First-principles data

ScAl3N4 [P3m1] by LDA => computed band gap 2.94 eV
BiSbTe3, sheet by GGA-PBE => lattice constant a 4.368 Å, lattice constant b 7.583 Å, mean distance to the nearest neighbour 3.065 Å, height between the outermost atoms 7.530 Å